{"formula": "InAlN₂", "sg": "No. 156", "case": "-0.8% [1-100] uniaxial strain", "xc": "DFT-r2SCAN", "min. optical phonon freq. at Γ (imag. as negative) [cm^-1]": 149.9, "κ_l,avg (300 K) [W/m·K]": 93.06, "lattice thermal conductivity perpendicular to the c axis at 300 K [W/m·K]": 102.2, "lattice thermal conductivity κ_L along c at 300 K [W/m·K]": 74.69, "direction-averaged lattice contribution to the thermal conductivity at 300 K with every element isotopically pure [W/m·K]": 94.07}
{"formula": "Y3TiN4", "sg": "Cmmm", "xc": "DFT-HSE06", "remark": "doubtful: it includes the strain energy of another functional's geometry", "formation energy [eV/atom]": -1.71}